DFT results

bond scission of adsorbed CH2OH that gives HCHO* and H* on iridium (211) / harmonic transition-state theory on rev-vdW-DF2 (remark: this method missed its lab check on barriers) / 200 °C forward rate constant, log10(k/s⁻¹) 8.2 / 300 °C forward rate constant, log10(k/s⁻¹) 9.0 / 400 °C forward rate constant, log10(k/s⁻¹) 9.5 / log10 of the site-normalized backward rate constant in s⁻¹ at unit coverages, 300 °C 3.7
reaction MoBr* + H* → Mo* + HBr* on Mo(110) / harmonic transition-state theory on rev-vdW-DF2 (remark: this method missed its lab check on barriers; only an estimate, as no saddle converged) / log10(kf/s⁻¹) at 200 °C, per site at unit coverages -10.2 / log10(kf/s⁻¹) at 300 °C, per site at unit coverages -5.9 / log10(kf/s⁻¹) at 400 °C, per site at unit coverages -2.9
SiHCl2* → SiCl2* + H* on the Si-terminated NiSi2(111) surface / harmonic transition-state theory on rev-vdW-DF2 (remark: this method missed its lab check on barriers) / 200 °C forward rate constant, log10(k/s⁻¹) 3.8 / 300 °C forward rate constant, log10(k/s⁻¹) 5.4 / 400 °C forward rate constant, log10(k/s⁻¹) 6.4 / log10 of the site-normalized backward rate constant in s⁻¹ at unit coverages, 300 °C 6.8
the reaction Al(Me-amd)(CH3)2* → Al(CH3)2* + Me-amd* on Al/Rh-terminated RhAl(110), Me-amd: N,N'-dimethylacetamidinate / harmonic transition-state theory on RPBE//rev-vdW-DF2 (remark: only an estimate, as no saddle converged; the reactant is unbound in this method, so this means little) / 200 °C forward rate constant, log10(k/s⁻¹) 11.0 / 300 °C forward rate constant, log10(k/s⁻¹) 11.3 / 400 °C forward rate constant, log10(k/s⁻¹) 11.6
step c-[CH(SiH3)CHCHCHCH](ad) → c-[CH(SiH2)CHCHCHCH](ad) + H(ad) on the Si-terminated (011) facet of MnP-structured RhSi (b < a < c) / harmonic transition-state theory on RPBE//rev-vdW-DF2 (remark: a pose with a barely broken bond is lower; the barrier may be too low, as DFT didn't follow the whole path; it probably has a faster way to split) / 200 °C forward rate constant, log10(k/s⁻¹) 11.8 / 300 °C forward rate constant, log10(k/s⁻¹) 12.1 / 400 °C forward rate constant, log10(k/s⁻¹) 12.3
the reaction CCCC* → CCC* + C* on Rh(211) / harmonic transition-state theory on optB88-vdW//rev-vdW-DF2 (remark: the same calculation in rev-vdW-DF2 missed its lab check on barriers) / 200 °C forward rate constant, log10(k/s⁻¹) 1.3 / 300 °C forward rate constant, log10(k/s⁻¹) 3.4 / 400 °C forward rate constant, log10(k/s⁻¹) 4.9 / log10 of the site-normalized backward rate constant in s⁻¹ at unit coverages, 300 °C 0.6
BBB* → B2* + B* on Al/Co-terminated CoAl(110) / harmonic transition-state theory on RPBE//rev-vdW-DF2 (remark: the saddle has no imaginary mode on a rigid slab) / 200 °C forward rate constant, log10(k/s⁻¹) -0.4 / 300 °C forward rate constant, log10(k/s⁻¹) 1.9 / 400 °C forward rate constant, log10(k/s⁻¹) 3.5
CH2N(C)CH2* → CH2NC* + CH2* on Ni-terminated δ-Ni2Si(100) (lattice parameters b < a < c) / harmonic transition-state theory on r²SCAN+rVV10//rev-vdW-DF2 (remark: the same calculation in rev-vdW-DF2 missed its lab check on barriers) / 200 °C forward rate constant, log10(k/s⁻¹) 1.4 / 300 °C forward rate constant, log10(k/s⁻¹) 3.6 / 400 °C forward rate constant, log10(k/s⁻¹) 5.2 / log10 of the site-normalized backward rate constant in s⁻¹ at unit coverages, 300 °C -1.4
Ru(0001) surface reaction step Al(CH3)2(s) + RuF5(s) → Al(CH3)2F(s) + RuF4(s), with (s) denoting an adsorbed surface species / harmonic transition-state theory on rev-vdW-DF2 (remark: this method missed its lab check on barriers; only an estimate, as no saddle converged; a reactant or product has no intact minimum) / log10(kf/s⁻¹) at 200 °C, per site at unit coverages 13.0 / log10(kf/s⁻¹) at 300 °C, per site at unit coverages 13.1 / log10(kf/s⁻¹) at 400 °C, per site at unit coverages 13.1
the reaction TiCpNCl* → TiCpCl* + N* on N/Ti-terminated TiN(100) / harmonic transition-state theory on optB88-vdW//rev-vdW-DF2 (remark: the same calculation in rev-vdW-DF2 missed its lab check on barriers) / 200 °C forward rate constant, log10(k/s⁻¹) -14.9 / 300 °C forward rate constant, log10(k/s⁻¹) -10.1 / 400 °C forward rate constant, log10(k/s⁻¹) -6.7 / log10 of the site-normalized backward rate constant in s⁻¹ at unit coverages, 300 °C 11.3
elementary step SiI4* + * → SiI3* + I* on C54-TiSi2(111) with Si termination / harmonic transition-state theory on r²SCAN+rVV10//rev-vdW-DF2 (remark: the same calculation in rev-vdW-DF2 missed its lab check on barriers; the saddle is mainly another motion than the bond's breaking) / 200 °C forward rate constant, log10(k/s⁻¹) 10.9 / 300 °C forward rate constant, log10(k/s⁻¹) 11.2 / 400 °C forward rate constant, log10(k/s⁻¹) 11.4 / log10 of the site-normalized backward rate constant in s⁻¹ at unit coverages, 300 °C -0.2 / log10 of the reaction probability per gas-surface collision at 300 °C -0.2
reaction CH3C(C)NCHC* + O* → CH2C(C)NCHC* + OH* on the Ni(111) surface / harmonic transition-state theory on RPBE//rev-vdW-DF2 / log10(kf/s⁻¹) at 200 °C, per site at unit coverages -1.8 / log10(kf/s⁻¹) at 300 °C, per site at unit coverages 0.6 / log10(kf/s⁻¹) at 400 °C, per site at unit coverages 2.3 / log10 of the site-normalized backward rate constant in s⁻¹ at unit coverages, 300 °C 12.2
reaction MoH* + H* → Mo* + H2* on Mo/N-terminated β-Mo2N(001) / harmonic transition-state theory on optB88-vdW//rev-vdW-DF2 (remark: the same calculation in rev-vdW-DF2 missed its lab check on barriers; only an estimate, as no saddle converged) / log10(kf/s⁻¹) at 200 °C, per site at unit coverages 2.2 / log10(kf/s⁻¹) at 300 °C, per site at unit coverages 4.1 / log10(kf/s⁻¹) at 400 °C, per site at unit coverages 5.4 / log10 of the site-normalized backward rate constant in s⁻¹ at unit coverages, 300 °C 8.9
conversion of NH3* and O* into NH2* and OH* over the silicon-terminated (10-11) facet of hexagonal MoSi2 / harmonic transition-state theory on optB88-vdW//rev-vdW-DF2 (remark: the same calculation in rev-vdW-DF2 missed its lab check on barriers; a lower minimum lies just before the saddle) / log10(kf/s⁻¹) at 200 °C, per site at unit coverages 13.0 / log10(kf/s⁻¹) at 300 °C, per site at unit coverages 13.1 / log10(kf/s⁻¹) at 400 °C, per site at unit coverages 13.1
the reaction cyclo[C(CH2CH3)(SiCl)CHCHCHCH]* → cyclo[C(CH2CH3)(Si)CHCHCHCH]* + Cl* on Si-terminated CoSi2(111) / harmonic transition-state theory on optB88-vdW//rev-vdW-DF2 (remark: the same calculation in rev-vdW-DF2 missed its lab check on barriers; the saddle has no imaginary mode on a rigid slab; a lower path, on which other bonds change too, may exist; the barrier may be too low, as DFT didn't follow the whole path) / 200 °C forward rate constant, log10(k/s⁻¹) 2.9 / 300 °C forward rate constant, log10(k/s⁻¹) 4.6 / 400 °C forward rate constant, log10(k/s⁻¹) 5.9 / log10 of the site-normalized backward rate constant in s⁻¹ at unit coverages, 300 °C 4.6
surface step TaCl5* + AlCl3* → AlCl4* + TaCl4* on the aluminum-terminated (110) face of Al3Ta / harmonic transition-state theory on optB88-vdW//rev-vdW-DF2 (remark: the same calculation in rev-vdW-DF2 missed its lab check on barriers; close to its periodic image, so may depend on the cell's size; the barrier may be too low, as DFT didn't follow the whole path) / log10(kf/s⁻¹) at 200 °C, per site at unit coverages 5.2 / log10(kf/s⁻¹) at 300 °C, per site at unit coverages 6.4 / log10(kf/s⁻¹) at 400 °C, per site at unit coverages 7.3
SiH3F* → SiH3* + F* on the Si-terminated TaSi2(10-12) surface / harmonic transition-state theory on optB88-vdW//rev-vdW-DF2 (remark: the same calculation in rev-vdW-DF2 missed its lab check on barriers) / 200 °C forward rate constant, log10(k/s⁻¹) 7.0 / 300 °C forward rate constant, log10(k/s⁻¹) 8.0 / 400 °C forward rate constant, log10(k/s⁻¹) 8.7 / log10 of the site-normalized backward rate constant in s⁻¹ at unit coverages, 300 °C 6.4 / log10 of the reaction probability per gas-surface collision at 300 °C -1.8
the reaction SiH4* + Br* → SiH3* + HBr* on Si-terminated ZrSi2(021) (axes c < a < b) / harmonic transition-state theory on r²SCAN+rVV10//rev-vdW-DF2 (remark: the same calculation in rev-vdW-DF2 missed its lab check on barriers; a lower path, on which other bonds change too, may exist) / log10(kf/s⁻¹) at 200 °C, per site at unit coverages -6.7 / log10(kf/s⁻¹) at 300 °C, per site at unit coverages -3.2 / log10(kf/s⁻¹) at 400 °C, per site at unit coverages -0.8 / log10 of the site-normalized backward rate constant in s⁻¹ at unit coverages, 300 °C 3.0
the reaction CCC* → C2* + C* on Si-terminated TiSi(210) (axes b < c < a) / harmonic transition-state theory on RPBE//rev-vdW-DF2 (remark: the surface itself rearranges) / 200 °C forward rate constant, log10(k/s⁻¹) -10.1 / 300 °C forward rate constant, log10(k/s⁻¹) -6.1 / 400 °C forward rate constant, log10(k/s⁻¹) -3.2 / log10 of the site-normalized backward rate constant in s⁻¹ at unit coverages, 300 °C 2.3
the reaction WO(OH)Cl2* + H* → WOCl2* + H2O* on Si-terminated tetragonal WSi2(112) / harmonic transition-state theory on optB88-vdW//rev-vdW-DF2 (remark: the same calculation in rev-vdW-DF2 missed its lab check on barriers; the surface itself rearranges; the saddle is only one stage's, and another may be higher; DFT didn't follow the whole path) / log10(kf/s⁻¹) at 200 °C, per site at unit coverages -8.1 / log10(kf/s⁻¹) at 300 °C, per site at unit coverages -4.0 / log10(kf/s⁻¹) at 400 °C, per site at unit coverages -1.0
Al(CH3CH(CH2)CH3)3I* → Al(CH3CH(CH2)CH3)2I* + CH3CH(CH2)CH3* on the Al/Sc-terminated Al3Sc(111) surface / harmonic transition-state theory on r²SCAN+rVV10//rev-vdW-DF2 (remark: the same calculation in rev-vdW-DF2 missed its lab check on barriers; an adsorbate has partly split) / 200 °C forward rate constant, log10(k/s⁻¹) 7.0 / 300 °C forward rate constant, log10(k/s⁻¹) 7.9 / 400 °C forward rate constant, log10(k/s⁻¹) 8.5 / log10 of the site-normalized backward rate constant in s⁻¹ at unit coverages, 300 °C 1.6
the reaction SiCl3F* → SiCl3* + F* on Ni/Si-terminated NiSi(111) / harmonic transition-state theory on optB88-vdW//rev-vdW-DF2 (remark: the same calculation in rev-vdW-DF2 missed its lab check on barriers; the path may rise further; only an estimate, as no saddle converged) / 200 °C forward rate constant, log10(k/s⁻¹) 1.1 / 300 °C forward rate constant, log10(k/s⁻¹) 3.1 / 400 °C forward rate constant, log10(k/s⁻¹) 4.4 / log10 of the site-normalized backward rate constant in s⁻¹ at unit coverages, 300 °C -7.8 / log10 of the reaction probability per gas-surface collision at 300 °C -9.1
surface reaction CHCHCC* → CCHCC* + H* on the Si-terminated PtSi(011) surface (axes b < a < c) / harmonic transition-state theory on optB88-vdW//rev-vdW-DF2 (remark: the same calculation in rev-vdW-DF2 missed its lab check on barriers) / 200 °C forward rate constant, log10(k/s⁻¹) -5.7 / 300 °C forward rate constant, log10(k/s⁻¹) -2.5 / 400 °C forward rate constant, log10(k/s⁻¹) -0.2 / log10 of the site-normalized backward rate constant in s⁻¹ at unit coverages, 300 °C 3.6
the reaction Ta(NH)I* → TaNI* + H* on N-terminated ε-TaN(10-11) / harmonic transition-state theory on optB88-vdW//rev-vdW-DF2 (remark: the same calculation in rev-vdW-DF2 missed its lab check on barriers) / 200 °C forward rate constant, log10(k/s⁻¹) 4.9 / 300 °C forward rate constant, log10(k/s⁻¹) 6.3 / 400 °C forward rate constant, log10(k/s⁻¹) 7.3 / log10 of the site-normalized backward rate constant in s⁻¹ at unit coverages, 300 °C 0.0